Computed values

According to r²SCAN with HSE06 band edges, a lead atom occupying a bismuth lattice site in CuBi2KS4 [Cmc2_1, no. 36] (4a position (0, 0.35, 0.21), optimal growth conditions for forming this defect) (remark: further charges may be stable) has an E_form at the VBM (q = +1) of 1.59 eV, an E_form at the VBM (q = 0) of 0.79 eV and an E_form at the VBM (q = -1) of 1.03 eV. At the r²SCAN with HSE06 band edges level, a nitrogen atom occupying an oxygen lattice site in lead titanate [C2/c, no. 15] (Wyckoff position 8f (0.1, 0.44, 0.92), at the chemical potential limit most favorable to the defect) shows an E_form at the VBM (q = +3) of 0.24 eV, an E_form at the VBM (q = +2) of 1.21 eV, an E_form at the VBM (q = 0) of 3.69 eV and an E_form at the VBM (q = -1) of 4.58 eV. At the r²SCAN with HSE06 band edges level, an aluminum atom occupying a zinc lattice site in ZnBeGe2As4 [I-4, no. 82] (growth conditions giving the lowest defect formation energy) shows an E_form at the VBM (q = +1) of -0.20 eV and an E_form at the VBM (q = 0) of 1.08 eV. At the r²SCAN with HSE06 band edges level, a tin-on-sulfur antisite defect in SnSrS3 [Pnma, no. 62] (4c site (0.47, 0.25, 0.1), most favorable growth conditions for this defect) (remark: further charges may be stable) shows an E_form at the VBM (q = -2) of 5.80 eV. According to r²SCAN with HSE06 band edges, Cl on S's site in SrS2 [I4/mcm] (in the growth that favours it most) (remark: further charges may be stable) has an E_form at the VBM (q = +1) of 1.06 eV, an E_form at the VBM (q = 0) of 1.42 eV and an E_form at the VBM (q = -1) of 2.36 eV. At the r²SCAN with HSE06 band edges level, a zinc monovacancy in AlZnLa3S7 [P6_3, no. 173] (growth conditions giving the lowest defect formation energy) shows an E_form at the VBM (q = +2) of -0.51 eV, an E_form at the VBM (q = +1) of 0.26 eV, an E_form at the VBM (q = 0) of 1.09 eV and an E_form at the VBM (q = -2) of 3.15 eV. According to r²SCAN with HSE06 band edges, a magnesium self-interstitial in magnesium pyroborate [P-1, no. 2] (growth conditions giving the lowest defect formation energy) has an E_form at the VBM (q = +2) of -4.73 eV and an E_form at the VBM (q = 0) of 5.31 eV. According to r²SCAN with HSE06 band edges, a fluorine atom occupying an oxygen lattice site in γ-tantalum oxynitride (4i site, fractional coordinates 0.14, 0, 0.51, growth regime where this defect forms most readily) (remark: further charges may be stable) has an E_form at the VBM (q = +1) of -2.52 eV and an E_form at the VBM (q = 0) of 0.84 eV.